Calculated properties

[DFT-LDA] As₃Ga₃In₂Sb₂ in R3m, no. 160, S substituting for As (site 1 of 3), dopant: S, 11.1%: lattice parameter a = 4.240 Å, cell parameter along the c axis = 51.71 Å, average distance from the impurity site to the 4 nearest atoms = 2.557 Å, volume change per atom = 0.696 %
[DFT (PBEsol)] IGZO in R3m, no. 160: lattice parameter a = 3.315 Å, cell parameter along the c axis = 25.75 Å
[DFT (PBEsol)] trigonal lithium niobate, W substituting for Nb, 1-in-8 replacement: lattice parameter a = 5.138 Å, cell parameter along the c axis = 13.76 Å, average distance from the impurity site to the 6 nearest atoms = 1.940 Å, volume change per atom = -0.160 %
[r2SCAN meta-GGA] lutetium nickel borocarbide in I4/mmm, no. 139: lattice parameter a = 3.447 Å, cell parameter along the c axis = 10.54 Å, crystallographic density D_x = 8.647 g/cm3, average distance from each atom to its closest neighbor = 1.841 Å, closest atom–atom distance = 1.490 Å [measured: a = 3.462 Å (298 K)]